DFT results

Calculations on the antipolar Pbca phase of ZrO2 with Mg substituted on 3.12% of the cation sites and 1.56% of the O sites vacant for charge compensation (epitaxial constraint: polar phase (111), biaxial strain -2%, orientation of lowest energy for this phase, 1 SQS, Zr31MgO63) with r²SCAN+rVV10 yield a mean Mg charge state from Bader partitioning, positive for electron loss of 1.76 e, a mean Zr charge state from Bader partitioning, positive for electron loss of 2.68 e and a mean O charge state from Bader partitioning, positive for electron loss of -1.35 e.
With r²SCAN+rVV10, we obtain for Mg-doped monoclinic Hf0.5Zr0.5O2 (P21/c) with Mg on 3.12% of cation sites and charge-compensating vacancies on 1.56% of O sites (epitaxial constraint: polar phase (111), biaxial strain +2%, orientation of lowest energy for this phase, 1 SQS, Zr16Hf15MgO63) a mean Mg charge state from Bader partitioning, positive for electron loss of 1.76 e, a mean Hf charge state from Bader partitioning, positive for electron loss of 2.72 e, a mean Zr charge state from Bader partitioning, positive for electron loss of 2.68 e and a mean O charge state from Bader partitioning, positive for electron loss of -1.35 e.
Calculations on t-phase HfO2 (P42/nmc) with 3.12% Mg (cation-site basis) and 1.56% compensating O vacancies (O-site basis) (epitaxial constraint: polar phase (001), biaxial strain -1%, orientation of lowest energy for this phase, 1 SQS, Hf31MgO63) with r²SCAN+rVV10 (remark: the tetragonal cell is distorted, and is tetragonal only on average) yield a mean Mg charge state from Bader partitioning, positive for electron loss of 1.77 e, a mean Hf charge state from Bader partitioning, positive for electron loss of 2.73 e and a mean O charge state from Bader partitioning, positive for electron loss of -1.37 e.